{"formula": "HgZnO2", "sg": "R-3m", "case": "(11-20) surface, 4.8 Å film", "xc": "r2SCAN", "surface energy σ [J/m2]": 0.6}
{"formula": "Sr3AuIn3Ge2", "sg": "P-62m", "case": "(10-10) surface, 13.0 Å film", "xc": "BLYP", "N(E) within ~0.2 eV of EF [states/eV per atom]": 0.440}
{"formula": "Zr4RuRh", "sg": "P4/mmm, no. 123", "case": "(101) surface plane, thickness t = 6.2 Å", "xc": "HSE06", "remark": "doubtful: it includes the strain energy of another functional's geometry", "surface energy σ [J/m2]": 2.0}
{"formula": "PtAg3", "sg": "P-6m2, no. 187", "case": "magnesium replacing silver (next to 12 Ag), 8.33% Mg substitution", "xc": "PBEsol", "N(E) within ~0.4 eV of EF [states/eV per atom]": 0.390}
{"formula": "ZnN2O6", "sg": "Pa-3", "case": "Ge substituting for N, 1 in 8", "xc": "r2SCAN", "ΔE_sub [eV]": -0.9}
{"formula": "HfTi2CrC4", "sg": "C2/m, no. 12", "case": "(010) surface plane, thickness t = 7.7 Å", "xc": "LDA", "theoretical band gap [eV]": 0.0}
{"formula": "Zr4CoNi", "sg": "I422, no. 97", "xc": "r2SCAN", "ΔHf [eV/atom]": -0.2}
{"formula": "BaCaZn", "sg": "P4/nmm, no. 129", "case": "(110) surface plane, thickness t = 8.1 Å", "xc": "HSE12s", "workfunction [eV]": 2.6}
{"formula": "SrRhZn", "sg": "P4/nmm, no. 129", "case": "(100) surface plane, thickness t = 11.2 Å", "xc": "HSE06", "remark": "doubtful: it includes the strain energy of another functional's geometry", "surface energy σ [J/m2]": 0.9}
{"formula": "Sr4IrPd", "sg": "C2/c, no. 15", "xc": "PET-MAD-S 1.6 (machine-learned potential)", "remark": "without LO-TO splitting", "ω_max(Γ) [1/cm]": 170}
{"formula": "η2-AlCu", "xc": "r²SCAN+SOC", "N(E) within ~0.4 eV of EF [states/eV per atom]": 0.201}
{"formula": "Na2ZnGe2Se6", "sg": "Fmmm", "case": "As substituting for Se (2-fold site), 1 in 24", "observed": "undoped Na2ZnGe2Se6 (tetragonal): band gap = 2.36 eV", "xc": "PBEsol+D3", "remark": "doubtful", "theoretical largest eigenvalue gap in the neighborhood of the Fermi level [eV]": 0.891}